First-principles data

Within a hydrogen-like model (on r2SCAN's band mass), the Hg_In defect in WZ indium monoarsenide (remark: a hydrogen-like estimate) is found to have an E_A − E_V of 0.04 eV and a depth of the deepest CTL from the closest band edge of 0.04 eV.